Simulation summary

La2Ni4CuGa3 (P-4m2) by r2SCAN meta-GGA → colour parameter L* 82, a* -2, color parameter b* 9, CIELAB chroma 9
Yb2Co(SO4)2(TeO3)2 (P-1) by r2SCAN+U → absolute difference between majority- and minority-spin VBM energies 0.10 eV, CBM offset between the two spin channels 3.37 eV
BaMg30CoO32 (P4/mmm) by r2SCAN+U → barium 5p occupation number per atom 5.6, Ba 5p-band center vs. VBM (occupied states) -10.63 eV, cobalt 3d occupation number per atom 7.2, Co 3d-band center vs. VBM (occupied states) -2.99 eV, oxygen 2p occupation number per atom 5.5, O 2p-band center vs. VBM (occupied states) -3.64 eV
KOCN (R3m) by r2SCAN with spin–orbit coupling → r2SCAN band gap with spin-orbit coupling 4.86 eV
ScPd12In3 (P4/mmm) by r2SCAN meta-GGA → mean interband ε″ (800–2500 nm) 35
RaInIO6 (P312) by r2SCAN meta-GGA → electric field gradient V_zz at I 1.47 ×10²¹ V/m², I quadrupolar asymmetry parameter η_Q 0.00, I quadrupolar coupling constant C_Q (absolute value) 24.5 MHz, highest I NQR frequency 7.34 MHz, electric field gradient V_zz at O 14.0 ×10²¹ V/m², O quadrupolar asymmetry parameter η_Q 0.33
ThP2O7 (Pa-3) by r2SCAN meta-GGA → valence-band separation E_v1 − E_v2 0.00 eV
Ra4Au3 (C2/m) by r2SCAN meta-GGA → gold 5d occupation number per atom 9.9, normalized first moment of the occupied Au 5d projected density of states about E_F -4.70 eV